Calculated properties

At the DFT (r2SCAN) level, MgNiAs (space group R-3m) shows an electronic density of states at the Fermi level N(E_F) of 0.44 per eV per atom.
At the DFT (r2SCAN) level, Au7Zn5 (space group C2/m) shows an electronic density of states at the Fermi level N(E_F) of 0.25 per eV per atom.